DFT results

Within r2SCAN, Ag$_2$ZnCoTeO$_6$ [C2, no. 5] is found to have a volume per atom of 13.9 Å³/atom. A neutral Zn interstitial in Cd5Zn3Se8 [P3m1] (48-atom cell) was studied in HSEsol, where its theoretical width of the largest electronic gap close to E$_F$ equals 0.723 eV and its theoretical highest occupied to lowest unoccupied eigenvalue gap equals 0.646 eV.